crystal & system & theory & Si-F Wiberg bond order (forming bond) \\
\hline
first transition state for breaking the Si-N bond of the cluster Si(NH$_2$)$_2$F-NHSiH$_3$ (modelling silicon nitride) with HF$_2$⁻ and NH$_4$⁺ in water & 3 further explicit waters, etchant at 1 mol/L, its parts already together, associative path; at this point: Si-F forms & ωB97M-V/SMD//B3LYP-D4 & 0.12 \\